According to AM05, monoclinic TcPtO4 (space group P2_1/c) (remark: doubtful: it includes the strain energy of another functional's geometry) has an energy of formation of -1.0 eV/atom.